{"formula": "hydroxylated α-cristobalite SiO₂(101) (single silanols, 4.9 OH/nm²)", "case": "surface O atom (bonded to 2 Si, and to La of the adsorbate; 1.7 Å below the adsorbate-free surface's top heavy atom) beside the adsorbed product of the step La-O-H* + HfCl4 → La-O-HfCl3* + HCl (earlier: LaCp3 binds at O-H and loses Cp as CpH, then H2O replaces the grafted group's Cp with OH, releasing CpH (twice)), at a coverage of 0.61/nm²", "xc": "r²SCAN on r²SCAN+rVV10 geometries", "remark": "the product may have lower forms", "Bader charge of O (ground state) [e]": -1.62, "Bader charge of O (with the core hole, counting its charge) [e]": -0.91}
{"formula": "clean (0001) face of Al₂O₃ in the alpha phase", "case": "surface O atom (bonded to 3 Al, and to Mo of the adsorbate; 0.2 Å below the adsorbate-free surface's top heavy atom) beside the adsorbed product of the step MoF6 → MoF5* + F*, at a coverage of 0.73/nm²", "xc": "r²SCAN on r²SCAN+rVV10 geometries", "remark": "the product may have lower forms; less sure, as electrons probably drifted into a level that the hole pulls down", "Bader charge of O (with the core hole, counting its charge) [e]": -0.90}
{"formula": "hydroxylated (1̄11) surface of monoclinic HfO₂ with 2.3 terminal and 2.3 bridging OH groups per nm²", "case": "O atom (in C2F3O2; bonded to C, and to Hf of the surface; one of 2 alike) of reacted CF3COOH (split into C2F3O2 (on Hf) and H (on O)), at a coverage of 0.76/nm²", "xc": "r²SCAN on r²SCAN+rVV10 geometries", "remark": "other products may be lower", "Bader charge of O (ground state) [e]": -1.24, "Bader charge of O (with the core hole, counting its charge) [e]": -0.72, "adsorbate's gain of Bader electrons with the core hole (which overstates the charge transfer)": 0.19}